Calculated properties

formula & space group & case & functional & remark & defect formation energy [eV] \\
\hline
rhombohedral Y$_{6}$IrO$_{12}$ & R-3 & neutral vacancy on the oxygen sublattice (next to 4 Y), 38-site supercell, all Δμ = 0 relative to the elemental phases & r2SCAN+rVV10 & - & 2.7 \\
tetragonal Ca$_{2}$Zn$_{3}$Ga$_{4}$Al & P-4m2 & neutral vacancy on the calcium sublattice, 40-site supercell, all Δμ = 0 relative to the elemental phases & DFT (LDA) & doubtful: it includes the strain energy of another functional's geometry & 3.1 \\
trigonal TaTi$_{2}$SnSe$_{8}$ & P3m1 & neutral vacancy on the selenium sublattice (site 5 of 8), 36-site supercell, all Δμ = 0 relative to the elemental phases & HSE06+D3(BJ) & doubtful: it includes the strain energy of another functional's geometry & 3.0 \\
cubic Ba$_{4}$ScNb$_{3}$O$_{12}$ & Im-3m & neutral oxygen self-interstitial, 40-site supercell, all Δμ = 0 relative to the elemental phases & DFT-PBEsol & - & -1.2 \\